The reaction BH3(g) → BH2* + H* (dissociative adsorption) at the two atoms of one dimer (bare Ge and bare Ge) on otherwise H-covered Ge(001)-2×1 (2.56 nm² cell) was studied in HSE06-D3(BJ)//r2SCAN+rVV10 with a ωB97M-V cluster correction (remark: r2SCAN+rVV10 missed its lab check on barriers; other bonds change too), where its barrier for the reverse reaction equals 0.26 eV. Within rev-vdW-DF2, P/Rh(211) adlayer system with atomic P (1.07 nm² cell) is found to have a ΔE_f per adsorbate at 0.9 nm^-2 vs. PH3(g) and H2(g), mean of -2.93 eV, a ΔE_f per adsorbate at 3.7 nm^-2 vs. PH3(g) and H2(g), mean of -2.77 eV, a ΔE_f per adsorbate at 5.6 nm^-2 vs. PH3(g) and H2(g), mean of -2.58 eV, a ΔE_f per adsorbate at 7.5 nm^-2 vs. PH3(g) and H2(g), mean of -2.35 eV, a ΔE_f per adsorbate at 9.4 nm^-2 vs. PH3(g) and H2(g), mean of -2.08 eV and a ΔE_f per adsorbate at 11.2 nm^-2 vs. PH3(g) and H2(g), mean of -1.83 eV. The reaction Si-O + HBr → Si-Br + H-O of one molecule with one Si-O bond in amorphous SiO2 (at one 1.64 Å bond picked for a low transition state, with the attacked Si bonded to 4 O, and the leaving O to 2 Si at an angle of 128° to the bond) was studied in rev-vdW-DF2 on r2SCAN+rVV10 geometries (remark: not checked against measurements; a learned potential made the glass), where its relative energy ΔE of the reactant complex (free gas + empty glass = 0) equals -0.25 eV. W on Al's site in α-Al2O3 [R-3c] (charge +3, no free-carrier scattering, 1e20 defects/cm³, averaged over directions) was studied in HSE06 (partly with r2SCAN force constants) + T-matrix and Boltzmann transport (remark: the same calculation in r2SCAN missed its lab check on dopants that give free carriers; the defect's scattering is probably a little low), where its LTC at 300 K with the defect modelled solely by changes in interatomic force constants equals 29.1 W/mK.